Computed values

Within DFT-PBEsol, Co4Ag3 [I4/mmm] is found to have a net magnetization of 0.94 Bohr magnetons per atom.

Within PBE0, LiBiS [P2_1/m] is found to have a calculated bandgap of 0.45 eV.

Within DFT-PBEsol, NbV3Ge8 [Immm] is found to have a density of electronic states g(E) within roughly 0.4 eV on either side of the Fermi level of 0.444 states/eV per atom.

Hf4CuNi3Ge8 [I-42m] was studied in DFT-r2SCAN, where its density of electronic states g(E) within roughly 0.4 eV on either side of the Fermi level equals 0.552 states/eV per atom.

Within DFT-r2SCAN, elemental rhodium (+2.4% uniaxial strain along [111], other dimensions held) is found to have an average nearest-neighbor distance ⟨d_NN⟩ of 2.687 Å, a distance from rhodium to the closest atom in its first coordination shell of 2.687 Å and a maximum distance from Rh to its first-shell neighbors of 2.730 Å.

AgCu2Al4 [Cmmm] was studied in DFT-PBEsol, where its cell volume per atom equals 15.1 Å^3/atom.

Within PET-OMat-S (machine-learned potential), Ag2CdSnSTe3 [Cm] (Cm order with 50% unlike pairs) is found to have a S-wave velocity of the polycrystalline material of 1.507 km/s and a θ_D^el of 158.5 K.

C4Cl3CoO4Ge [R3] was studied in rVV10, where its calculated smallest direct gap equals 2.546 eV.

Within DFT-PBEsol, V2CoNiSi2 [P-4m2] (-0.5% biaxial strain in the (001) plane) is found to have a density of electronic states g(E) within roughly 0.2 eV on either side of the Fermi level of 1.074 states/eV per atom, a highest spin moment of any atom of 0.136 Bohr magnetons, a ΔE vs. the undeformed cell of 0.716 meV atom⁻¹ and a mean in-plane normal stress in the tension-positive convention of -1.664 GPa.

Within DFT-r2SCAN, NbWMoSe6 [Cm] (-3% biaxial strain in the (010) plane) is found to have a density of electronic states g(E) within roughly 0.2 eV on either side of the Fermi level of 0.392 states/eV per atom.

ordered SrAuIn0.5Ga2.5 [C2] (on the lattice of Sr2Zn2InGa5) was studied in r2SCAN+SOC, where its density of electronic states g(E) within roughly 0.2 eV on either side of the Fermi level equals 0.362 states/eV per atom.

Within PET-OMat-S (machine-learned potential), ordered Sn0.375Ge0.625Se0.25Te0.75 [Cm] is found to have a Voigt–Reuss–Hill shear modulus of 16.51 GPa, a Hill-averaged Young's modulus of 41.54 GPa, a Poisson's ratio (Hill) of 0.258, a polycrystalline P-wave velocity of 2.946 km/s, a S-wave velocity of the polycrystalline material of 1.682 km/s and a θ_D^el of 180.7 K.

Ta5Nb4 [Fmmm] (-2.25% uniaxial strain along [010]) was studied in DFT-r2SCAN, where its density of electronic states g(E) within roughly 0.2 eV on either side of the Fermi level equals 1.306 states/eV per atom.

Within DFT-r2SCAN, ZrNiPdSi2 [I-4m2] is found to have a bulk elastic modulus of 177 GPa.

Al3PtCu [R3m] (at 2.5 GPa) was studied in DFT-r2SCAN, where its density of electronic states g(E) within roughly 0.2 eV on either side of the Fermi level equals 0.319 states/eV per atom.

Within DFT-r2SCAN, Pb5TaSb3O15 [P3m1] is found to have a cell volume per atom of 13.5 Å^3/atom.